DFT (PBEsol) run on tetragonal Rh3Pt5 (space group I4/mmm, #139), neutral point defect V_Rh (next to 10 Pt and 2 Rh), (001) biaxial strain ε = -0.5%, 32-atom cell, Rh-rich limit finished: E_form = 1.03 eV
DFT (PBE) run on cubic europium monoxide (EuO) (space group Fm-3m, #225) finished: average Fermi velocity = 1.364 10⁵ m/s, maximum local spin moment = 6.572 μB; vs experiment: ordered moment = 6.9 μB (rock salt, for Eu)
DFT (PBEsol) run on tetragonal PdCoGe (space group P4/nmm, #129), (100) face, 5.4 Å thick film finished: DOS within ~0.2 eV of EF = 1.033 states/eV per atom, spin polarization near the Fermi level = -57.55 %, maximum local spin moment = 1.030 μB
PET-MAD-S 1.6 (machine-learned potential) run on K5BaSrSb3 (space group I-4m2) finished: modulus of rigidity (Hill average) = 9.91 GPa, VRH Young's modulus = 24.72 GPa, ω_max(Γ) of the simulation cell = 136.4 1/cm, mixing energy relative to K5Sr2Sb3 and K5Ba2Sb3 in the I4/mmm structure = 6.178 meV atom⁻¹